We ran HSE06 hybrid DFT on a vacancy–O defect pair (VC–OC) in 4H-SiC (4H phase, S = 1/2 center at the C h site and C k site, net charge -1 e, local symmetry close to Cs) and found that its total carbon spin population is 0.32 electrons, its total oxygen spin population is 0.03 electrons and its total silicon spin population is 0.65 electrons.